Relaxed structures from a DFT study of Zr(CH3O) adsorbed on Al-terminated D023-ZrAl3(110)

They can include metastable forms and reference structures, such as a clean host or a free molecule. Learned potentials proposed many of the starting structures, and made any amorphous part.

A slab (Al66CH3OZr19), relaxed in rev-vdW-DF2 with the first 48 atoms held:
90
Lattice="12.1265 0 0 -0.2084 12.1247 0 0 0 27.5" pbc="T T F"
Al 6.063 0 6
Al 0.993 1.01 6
Al 8.05 2.021 6
Al 2.979 3.031 6
Al 10.036 4.042 6
Al 4.966 5.052 6
Al -0.104 6.062 6
Al 6.952 7.073 6
Al 1.882 8.083 6
Al 8.938 9.094 6
Al 3.869 10.104 6
Al 10.925 11.114 6
Al 3.529 0.505 7.417
Zr 10.662 1.439 7.417
Zr 5.437 2.602 7.417
Al 0.444 3.537 7.417
Al 7.502 4.546 7.417
Zr 2.508 5.481 7.417
Zr 9.41 6.644 7.417
Al 4.416 7.579 7.417
Al 11.474 8.588 7.417
Zr 6.481 9.523 7.417
Zr 1.256 10.685 7.417
Al 8.389 11.62 7.417
Al 6.063 0 8.834
Al 0.993 1.01 8.834
Al 8.05 2.021 8.834
Al 2.979 3.031 8.834
Al 10.036 4.042 8.834
Al 4.966 5.052 8.834
Al -0.104 6.062 8.834
Al 6.952 7.073 8.834
Al 1.882 8.083 8.834
Al 8.938 9.094 8.834
Al 3.869 10.104 8.834
Al 10.925 11.114 8.834
Zr 3.451 0.581 10.25
Al 10.584 1.516 10.25
Al 5.515 2.525 10.25
Zr 0.522 3.46 10.25
Zr 7.423 4.623 10.25
Al 2.43 5.558 10.25
Al 9.488 6.567 10.25
Zr 4.495 7.502 10.25
Zr 11.396 8.665 10.25
Al 6.403 9.599 10.25
Al 1.334 10.608 10.25
Zr 8.467 11.543 10.25
Al 6.069 0.004 11.579
Al 8.051 2.008 11.639
Al 10.049 4.04 11.639
Al 12.018 6.056 11.579
Al 1.886 8.08 11.587
Al 3.872 10.1 11.587
Al 1.007 1.027 11.724
Al 2.976 3.02 11.718
Al 4.973 5.062 11.724
Al 6.942 7.065 11.724
Al 8.95 9.097 11.719
Al 10.909 11.1 11.724
Zr 10.66 1.442 13.046
Al 7.5 4.548 13.022
Zr 5.456 2.604 13.086
Zr 2.515 5.482 13.06
Zr 9.408 6.625 13.086
Zr 6.48 9.516 13.06
Zr 1.266 10.676 13.051
Al 3.461 0.577 13.432
Al 0.475 3.498 13.398
Al 4.5 7.497 13.41
Al 11.401 8.654 13.432
Al 8.43 11.59 13.398
Al -0.086 6.076 14.225
Al 1.89 8.086 14.237
Al 3.866 10.097 14.237
Al 5.842 12.107 14.225
Al 8.043 2.027 14.358
Al 10.03 4.048 14.358
Al 0.996 1.03 14.534
Al 2.933 3.044 14.546
Al 8.925 9.14 14.546
Al 10.905 11.112 14.534
Al 4.969 5.038 14.66
Al 6.967 7.07 14.661
Zr 7.543 4.505 15.835
O 7.647 4.396 17.752
C 7.749 4.278 19.149
H 8.805 4.185 19.448
H 7.203 3.386 19.496
H 7.319 5.168 19.637

A slab (Al66CH3OZr19), relaxed in rev-vdW-DF2 with the first 48 atoms held:
90
Lattice="12.1265 0 0 -0.2084 12.1247 0 0 0 27.5" pbc="T T F"
Al 6.063 0 6
Al 0.993 1.01 6
Al 8.05 2.021 6
Al 2.979 3.031 6
Al 10.036 4.042 6
Al 4.966 5.052 6
Al -0.104 6.062 6
Al 6.952 7.073 6
Al 1.882 8.083 6
Al 8.938 9.094 6
Al 3.869 10.104 6
Al 10.925 11.114 6
Al 3.529 0.505 7.417
Zr 10.662 1.439 7.417
Zr 5.437 2.602 7.417
Al 0.444 3.537 7.417
Al 7.502 4.546 7.417
Zr 2.508 5.481 7.417
Zr 9.41 6.644 7.417
Al 4.416 7.579 7.417
Al 11.474 8.588 7.417
Zr 6.481 9.523 7.417
Zr 1.256 10.685 7.417
Al 8.389 11.62 7.417
Al 6.063 0 8.834
Al 0.993 1.01 8.834
Al 8.05 2.021 8.834
Al 2.979 3.031 8.834
Al 10.036 4.042 8.834
Al 4.966 5.052 8.834
Al -0.104 6.062 8.834
Al 6.952 7.073 8.834
Al 1.882 8.083 8.834
Al 8.938 9.094 8.834
Al 3.869 10.104 8.834
Al 10.925 11.114 8.834
Zr 3.451 0.581 10.25
Al 10.584 1.516 10.25
Al 5.515 2.525 10.25
Zr 0.522 3.46 10.25
Zr 7.423 4.623 10.25
Al 2.43 5.558 10.25
Al 9.488 6.567 10.25
Zr 4.495 7.502 10.25
Zr 11.396 8.665 10.25
Al 6.403 9.599 10.25
Al 1.334 10.608 10.25
Zr 8.467 11.543 10.25
Al 8.053 2.017 11.588
Al 10.042 4.045 11.579
Al -0.103 6.049 11.639
Al 1.895 8.082 11.639
Al 3.865 10.098 11.579
Al 5.859 12.121 11.587
Al 1.004 1.014 11.719
Al 2.963 3.017 11.724
Al 4.98 5.068 11.724
Al 6.948 7.061 11.718
Al 8.946 9.103 11.724
Al 10.915 11.107 11.724
Zr 2.506 5.483 13.046
Al 11.473 8.589 13.022
Zr 10.661 1.432 13.06
Zr 5.447 2.592 13.051
Zr 9.428 6.646 13.086
Zr 6.488 9.523 13.06
Zr 1.254 10.666 13.086
Al 3.455 0.571 13.432
Al 0.484 3.507 13.398
Al 7.434 4.619 13.432
Al 4.447 7.539 13.398
Al 8.472 11.538 13.41
Al 6.07 0.002 14.237
Al 8.047 2.013 14.237
Al 10.023 4.023 14.225
Al 3.886 10.117 14.225
Al 12.016 6.068 14.357
Al 1.876 8.089 14.358
Al 0.98 1.057 14.546
Al 2.96 3.028 14.534
Al 4.968 5.072 14.534
Al 6.905 7.085 14.546
Al 8.941 9.079 14.66
Al 10.939 11.111 14.661
Zr 11.514 8.545 15.835
O 11.619 8.434 17.752
C 11.723 8.318 19.149
H 11.236 7.391 19.491
H 0.655 8.294 19.451
H 11.234 9.176 19.638

A slab (Al66CH3OZr19), relaxed in rev-vdW-DF2 with the first 48 atoms held:
90
Lattice="12.1265 0 0 -0.2084 12.1247 0 0 0 27.5" pbc="T T F"
Al 6.063 0 6
Al 0.993 1.01 6
Al 8.05 2.021 6
Al 2.979 3.031 6
Al 10.036 4.042 6
Al 4.966 5.052 6
Al -0.104 6.062 6
Al 6.952 7.073 6
Al 1.882 8.083 6
Al 8.938 9.094 6
Al 3.869 10.104 6
Al 10.925 11.114 6
Al 3.529 0.505 7.417
Zr 10.662 1.439 7.417
Zr 5.437 2.602 7.417
Al 0.444 3.537 7.417
Al 7.502 4.546 7.417
Zr 2.508 5.481 7.417
Zr 9.41 6.644 7.417
Al 4.416 7.579 7.417
Al 11.474 8.588 7.417
Zr 6.481 9.523 7.417
Zr 1.256 10.685 7.417
Al 8.389 11.62 7.417
Al 6.063 0 8.834
Al 0.993 1.01 8.834
Al 8.05 2.021 8.834
Al 2.979 3.031 8.834
Al 10.036 4.042 8.834
Al 4.966 5.052 8.834
Al -0.104 6.062 8.834
Al 6.952 7.073 8.834
Al 1.882 8.083 8.834
Al 8.938 9.094 8.834
Al 3.869 10.104 8.834
Al 10.925 11.114 8.834
Zr 3.451 0.581 10.25
Al 10.584 1.516 10.25
Al 5.515 2.525 10.25
Zr 0.522 3.46 10.25
Zr 7.423 4.623 10.25
Al 2.43 5.558 10.25
Al 9.488 6.567 10.25
Zr 4.495 7.502 10.25
Zr 11.396 8.665 10.25
Al 6.403 9.599 10.25
Al 1.334 10.608 10.25
Zr 8.467 11.543 10.25
Al 8.046 2.015 11.579
Al 10.04 4.038 11.587
Al -0.101 6.059 11.587
Al 1.888 8.087 11.579
Al 3.87 10.091 11.639
Al 5.868 12.123 11.639
Al 1 1.02 11.724
Al 2.97 3.023 11.724
Al 4.977 5.056 11.719
Al 6.936 7.058 11.724
Al 8.952 9.11 11.724
Al 10.921 11.103 11.718
Al 3.527 0.506 13.022
Zr 6.478 9.525 13.046
Zr 10.669 1.44 13.06
Zr 5.435 2.583 13.086
Zr 2.507 5.474 13.06
Zr 9.419 6.634 13.051
Zr 1.274 10.687 13.086
Al 0.527 3.455 13.41
Al 7.428 4.612 13.432
Al 4.457 7.548 13.398
Al 11.406 8.66 13.432
Al 8.419 11.58 13.398
Al 8.067 2.034 14.225
Al 10.043 4.044 14.237
Al 12.02 6.055 14.237
Al 1.869 8.064 14.224
Al 6.057 0.006 14.358
Al 3.861 10.108 14.357
Al 4.952 5.098 14.546
Al 6.932 7.069 14.534
Al 8.941 9.113 14.534
Al 10.878 11.127 14.546
Al 0.995 0.995 14.66
Al 2.994 3.028 14.661
Zr 3.568 0.46 15.835
O 3.665 0.339 17.752
C 3.77 0.214 19.147
H 4.228 11.5 19.406
H 2.777 0.026 19.587
H 4.18 1.139 19.582

A slab (Al66CH3OZr19), relaxed in rev-vdW-DF2 with the first 48 atoms held:
90
Lattice="12.1265 0 0 -0.2084 12.1247 0 0 0 27.5" pbc="T T F"
Al 6.063 0 6
Al 0.993 1.01 6
Al 8.05 2.021 6
Al 2.979 3.031 6
Al 10.036 4.042 6
Al 4.966 5.052 6
Al -0.104 6.062 6
Al 6.952 7.073 6
Al 1.882 8.083 6
Al 8.938 9.094 6
Al 3.869 10.104 6
Al 10.925 11.114 6
Al 3.529 0.505 7.417
Zr 10.662 1.439 7.417
Zr 5.437 2.602 7.417
Al 0.444 3.537 7.417
Al 7.502 4.546 7.417
Zr 2.508 5.481 7.417
Zr 9.41 6.644 7.417
Al 4.416 7.579 7.417
Al 11.474 8.588 7.417
Zr 6.481 9.523 7.417
Zr 1.256 10.685 7.417
Al 8.389 11.62 7.417
Al 6.063 0 8.834
Al 0.993 1.01 8.834
Al 8.05 2.021 8.834
Al 2.979 3.031 8.834
Al 10.036 4.042 8.834
Al 4.966 5.052 8.834
Al -0.104 6.062 8.834
Al 6.952 7.073 8.834
Al 1.882 8.083 8.834
Al 8.938 9.094 8.834
Al 3.869 10.104 8.834
Al 10.925 11.114 8.834
Zr 3.451 0.581 10.25
Al 10.584 1.516 10.25
Al 5.515 2.525 10.25
Zr 0.522 3.46 10.25
Zr 7.423 4.623 10.25
Al 2.43 5.558 10.25
Al 9.488 6.567 10.25
Zr 4.495 7.502 10.25
Zr 11.396 8.665 10.25
Al 6.403 9.599 10.25
Al 1.334 10.608 10.25
Zr 8.467 11.543 10.25
Al 6.05 0.002 11.639
Al 8.048 2.034 11.639
Al 10.03 4.038 11.579
Al 12.019 6.066 11.587
Al 1.878 8.087 11.588
Al 3.872 10.11 11.579
Al 0.997 1.022 11.718
Al 2.966 3.015 11.724
Al 4.982 5.066 11.724
Al 6.941 7.069 11.719
Al 8.948 9.101 11.724
Al 10.917 11.104 11.724
Zr 5.439 2.6 13.046
Al 8.391 11.618 13.022
Zr 10.643 1.437 13.086
Zr 2.498 5.491 13.051
Zr 9.41 6.651 13.06
Zr 6.482 9.541 13.086
Zr 1.249 10.685 13.059
Al 3.498 0.544 13.398
Al 0.511 3.465 13.432
Al 7.461 4.576 13.398
Al 4.49 7.512 13.432
Al 11.391 8.669 13.41
Al 10.049 4.06 14.225
Al -0.102 6.07 14.237
Al 1.875 8.081 14.237
Al 3.85 10.091 14.225
Al 8.056 2.015 14.357
Al 5.861 12.119 14.358
Al 1.04 0.998 14.546
Al 2.977 3.011 14.534
Al 4.986 5.055 14.534
Al 6.966 7.026 14.546
Al 8.924 9.097 14.661
Al 10.922 11.129 14.66
Zr 8.349 11.663 15.835
O 8.252 11.791 17.751
C 8.152 11.929 19.146
H 8.387 0.869 19.426
H 7.206 11.492 19.504
H 8.99 11.411 19.64

A slab (Al66CH3OZr19), relaxed in rev-vdW-DF2 with the first 48 atoms held:
90
Lattice="12.1265 0 0 -0.2084 12.1247 0 0 0 27.5" pbc="T T F"
Al 6.063 0 6
Al 0.993 1.01 6
Al 8.05 2.021 6
Al 2.979 3.031 6
Al 10.036 4.042 6
Al 4.966 5.052 6
Al -0.104 6.062 6
Al 6.952 7.073 6
Al 1.882 8.083 6
Al 8.938 9.094 6
Al 3.869 10.104 6
Al 10.925 11.114 6
Al 3.529 0.505 7.417
Zr 10.662 1.439 7.417
Zr 5.437 2.602 7.417
Al 0.444 3.537 7.417
Al 7.502 4.546 7.417
Zr 2.508 5.481 7.417
Zr 9.41 6.644 7.417
Al 4.416 7.579 7.417
Al 11.474 8.588 7.417
Zr 6.481 9.523 7.417
Zr 1.256 10.685 7.417
Al 8.389 11.62 7.417
Al 6.063 0 8.834
Al 0.993 1.01 8.834
Al 8.05 2.021 8.834
Al 2.979 3.031 8.834
Al 10.036 4.042 8.834
Al 4.966 5.052 8.834
Al -0.104 6.062 8.834
Al 6.952 7.073 8.834
Al 1.882 8.083 8.834
Al 8.938 9.094 8.834
Al 3.869 10.104 8.834
Al 10.925 11.114 8.834
Zr 3.451 0.581 10.25
Al 10.584 1.516 10.25
Al 5.515 2.525 10.25
Zr 0.522 3.46 10.25
Zr 7.423 4.623 10.25
Al 2.43 5.558 10.25
Al 9.488 6.567 10.25
Zr 4.495 7.502 10.25
Zr 11.396 8.665 10.25
Al 6.403 9.599 10.25
Al 1.334 10.608 10.25
Zr 8.467 11.543 10.25
Al 6.069 0.004 11.579
Al 8.051 2.008 11.639
Al 10.049 4.04 11.639
Al 12.018 6.056 11.579
Al 1.886 8.08 11.587
Al 3.872 10.1 11.588
Al 1.007 1.027 11.724
Al 2.976 3.02 11.718
Al 4.973 5.062 11.724
Al 6.942 7.065 11.724
Al 8.95 9.097 11.718
Al 10.909 11.1 11.724
Zr 10.659 1.442 13.046
Al 7.5 4.548 13.023
Zr 5.456 2.604 13.086
Zr 2.515 5.482 13.06
Zr 9.408 6.625 13.086
Zr 6.48 9.516 13.06
Zr 1.266 10.676 13.051
Al 3.461 0.577 13.432
Al 0.474 3.497 13.398
Al 4.499 7.497 13.41
Al 11.4 8.654 13.432
Al 8.429 11.59 13.398
Al -0.086 6.076 14.225
Al 1.889 8.086 14.237
Al 3.866 10.097 14.237
Al 5.842 12.107 14.225
Al 8.043 2.027 14.358
Al 10.03 4.048 14.358
Al 0.996 1.03 14.534
Al 2.933 3.044 14.546
Al 8.925 9.14 14.546
Al 10.905 11.111 14.534
Al 4.968 5.038 14.66
Al 6.966 7.07 14.66
Zr 7.542 4.507 15.836
O 7.638 4.404 17.753
C 7.734 4.309 19.152
H 7.895 3.262 19.452
H 8.579 4.916 19.517
H 6.807 4.675 19.622
